First-principles data

In2Zn4YLaMg2 in C222 | rev-vdW-DF2 | atomic volume: 22 Å³ per atom
barium indium germanide (BaInGe) in Pnma | GAM | formation energy per atom: -0.2 eV atom⁻¹